Simulation summary

ZnTi₂Se₄ in Fd3̄m, No. 227 | r²SCAN | σ_abs/V for a small spherical nanoparticle in water at λ = 400–700 nm 8.8 μm²/μm³ | σ_abs/V for a small spherical nanoparticle in water at λ = 700–1350 nm 4.9 μm²/μm³
Ba₂SrLaS₄ in P2/m, No. 10 | r²SCAN+rVV10 | σ_abs/V for a small spherical nanoparticle in water at λ = 400–700 nm 2.1 μm²/μm³ | σ_abs/V for a small spherical nanoparticle in water at λ = 700–1350 nm 24 μm²/μm³
Au3GaBi2 in Imm2 | r²SCAN | σ_abs/V for a small spherical nanoparticle in water at λ = 400–700 nm 9.8 μm²/μm³ | σ_abs/V for a small spherical nanoparticle in water at λ = 700–1350 nm 2.6 μm²/μm³
BaCu₄Ga₄ in I4/m, No. 87 | r²SCAN | σ_abs/V for a small spherical nanoparticle in water at λ = 400–700 nm 13 μm²/μm³ | σ_abs/V for a small spherical nanoparticle in water at λ = 700–1350 nm 3.4 μm²/μm³
Sr₂Ni₂Si in R3̄m, No. 166 | r²SCAN+rVV10 | σ_abs/V for a small spherical nanoparticle in water at λ = 400–700 nm 33 μm²/μm³ | σ_abs/V for a small spherical nanoparticle in water at λ = 700–1350 nm 9.5 μm²/μm³
ScRuIn in Cmcm | r²SCAN | σ_abs/V for a small spherical nanoparticle in water at λ = 400–700 nm 12 μm²/μm³ | σ_abs/V for a small spherical nanoparticle in water at λ = 700–1350 nm 4.3 μm²/μm³
HfCr2Al4 in I4/mmm | r²SCAN | σ_abs/V for a small spherical nanoparticle in water at λ = 400–700 nm 10 μm²/μm³ | σ_abs/V for a small spherical nanoparticle in water at λ = 700–1350 nm 4.1 μm²/μm³
LiAuAl in P6₃/mmc, No. 194 | r²SCAN | σ_abs/V for a small spherical nanoparticle in water at λ = 400–700 nm 18 μm²/μm³ | σ_abs/V for a small spherical nanoparticle in water at λ = 700–1350 nm 2.7 μm²/μm³
InSnSbSe in R3m, No. 160 | r²SCAN+rVV10 | σ_abs/V for a small spherical nanoparticle in water at λ = 400–700 nm 8.1 μm²/μm³ | σ_abs/V for a small spherical nanoparticle in water at λ = 700–1350 nm 1.6 μm²/μm³
NiTiTe2 in Cmce | r²SCAN+rVV10 | σ_abs/V for a small spherical nanoparticle in water at λ = 400–700 nm 13 μm²/μm³ | σ_abs/V for a small spherical nanoparticle in water at λ = 700–1350 nm 5.0 μm²/μm³
ScHf2Zn in I4/mmm | r²SCAN | σ_abs/V for a small spherical nanoparticle in water at λ = 400–700 nm 17 μm²/μm³ | σ_abs/V for a small spherical nanoparticle in water at λ = 700–1350 nm 5.9 μm²/μm³
ZrPt6Zn in P4/mmm | r²SCAN | σ_abs/V for a small spherical nanoparticle in water at λ = 400–700 nm 8.6 μm²/μm³ | σ_abs/V for a small spherical nanoparticle in water at λ = 700–1350 nm 3.7 μm²/μm³